DFT results

| compound | space group | case | functional | remark | result |
|---|---|---|---|---|---|
| Sn5Si6 | C2/c | at 4 GPa | DFT-PBEsol | - | density of states within about 0.4 eV of the Fermi level 0.449 states/eV per atom |
| ordered CuCl$_{0.5}$I$_{0.5}$ | P3m1 | - | revPBE+SOC | - | electron effective mass 0.22 m_e |
| ordered Si$_{0.5}$Ge$_{0.25}$Sn$_{0.25}$ | P3m1 | - | DFT-PBEsol | - | density of states within about 0.2 eV of the Fermi level 0.121 states/eV per atom |
| breithauptite (NiSb) | - | +1% (0001) biaxial strain | DFT-PBEsol | - | density of states within about 0.2 eV of the Fermi level 0.538 states/eV per atom; mean Fermi velocity 5.881 10⁵ m/s; energy relative to the unstrained cell 2.153 meV/atom; mean in-plane stress, positive in tension 2.004 GPa |
| ZnHg$_{2}$Mg$_{3}$Te$_{6}$ | P3m1 | - | DFT-PBE | - | hole mass (harmonic mean over directions) 0.203 m_e |
| Sn$_{2}$PbBaO$_{6}$ | Amm2 | -4.5% (100) biaxial strain | DFT-PBEsol | - | theoretical band gap 1.7 eV |
| Al$_{8}$Cu$_{3}$Co$_{3}$Rh$_{2}$ | Pmm2 | [100], [010] shear strain component = +2.25% | DFT-PBEsol | - | magnetic moment 0.0 μB/atom |
| Zn$_{2}$MgO$_{3}$ | P3m1 | +1.5% (0001) biaxial strain | rigid-ion Morse (force field) | - | energy relative to the unstrained cell 2.407 meV/atom; mean in-plane stress, positive in tension 2.057 GPa |
| Ir2Pd | I4/mmm | -1% uniaxial strain along [001] | DFT-PBE | - | lattice constant a 2.764 Å; lattice constant c 11.57 Å; density 18.44 g/cm³; mean distance to the nearest neighbour 2.692 Å; shortest distance from Ir to its first shell of neighbours 2.656 Å; longest distance from Ir to its first shell of neighbours 2.792 Å |
| In3AlN4 | R3m | - | DFT-PBEsol | - | elastic constant C44 49.90 GPa; Poisson's ratio (Hill average) 0.321; Vickers hardness (empirical estimate) 9.056 GPa; longitudinal speed of sound in a polycrystal 6.031 km/s; transverse speed of sound in a polycrystal 3.098 km/s; elastic Debye temperature 426.6 K |
| SnCdO$_{2}$ | P4mm | - | DFT-PBE | doubtful: it includes the strain energy of another functional's geometry | formation energy -1.0 eV/atom |
| monoclinic ZrO2 | P21/c | +0.75% uniaxial strain along [010] | DFT-PBEsol | - | energy relative to the unstrained cell 0.499 meV/atom; uniaxial stress, positive in tension 1.857 GPa |